Calculated properties

At the HSE06 hybrid DFT level, a Zn_{Cu} center in Cu2CdGeS2Se2 [C2] (1 in 8) (remark: doubtful) shows a theoretical widest band gap in the vicinity of the Fermi level of 1.032 eV.
At the HSE12s level, a (11-20) slab of KCaBiI6 [P312] (15.8 Å film) shows a theoretical Eg of 2.93 eV.
According to GGA-PBEsol, a Si_{Ga} center (8-fold site) in Au8Ga3Sn2 [C2/m] (1 in 6) has a mean density of states in a window of roughly ±0.4 eV centred on EF of 0.311 states/eV per atom.
According to GGA-PBEsol, Li substituting for Ga in MgPd2Ga [P4/mmm] (1 in 8) has a mean density of states in a window of roughly ±0.4 eV centred on EF of 0.360 states/eV per atom.
At the PBEsol+DMFT level, the (110) surface of Mn3Au4 [I4/mmm] (7.0 Å film) (remark: not the ground state) shows a maximum PM-phase persistent d-shell moment of 3.974 Bohr magnetons and a largest unscreened (instantaneous) d-shell local moment of 4.044 Bohr magnetons.
According to r2SCAN meta-GGA, Ir substituting for Rh in Rh [Fm-3m] (1 in 27) has a substitution energy of -0.10 eV.
At the r2SCAN+SOC level, ScRhAu2 [I-4m2] (remark: doubtful: it includes the strain energy of another functional's geometry) shows a formation enthalpy of -0.70 eV per atom.
At the HSE06 hybrid DFT level, a (100) slab of Fe3Pt2Ni [C2/m] (19.2 Å film) shows a mean density of states in a window of roughly ±0.2 eV centred on EF of 0.386 states/eV per atom, a spin polarisation near the Fermi level of -38.88 % and a largest single-site spin moment (m_max) of 3.477 Bohr magnetons.
According to rev-vdW-DF2, a Sn_{La} (q = 0) center (next to 2 La, 2 Pd and 5 Sn) in La4PdSn3 [Pmm2] (32-atom cell, from the pure elements) (remark: doubtful: it includes the strain energy of another functional's geometry) has an energy of formation of 1.76 eV.
At the PET-MAD-S 1.6 (machine-learned potential) level, Sc3PTe [P21/m] shows a Voigt–Reuss–Hill shear modulus of 43.84 GPa, a Young's modulus E in the Hill approximation of 111.1 GPa, a Poisson's ratio (Voigt–Reuss–Hill average) of 0.267, an isotropic aggregate VP of 5.542 km/s, an aggregate shear-wave velocity VS of 3.124 km/s and a θD from the mean sound velocity of 371.0 K.
According to GGA-PBEsol, a Va_{Ga} (q = 0) center (site 2 of 8) in ordered GaP0.875As0.125 [P3m1] (48-atom cell, from the pure elements) (remark: doubtful) has an energy of formation of 4.21 eV.
At the GGA-PBEsol level, a (100) slab of Li3ClI2 [Imm2] (8.6 Å film) shows an E_vac − E_CBM of 2.05 eV.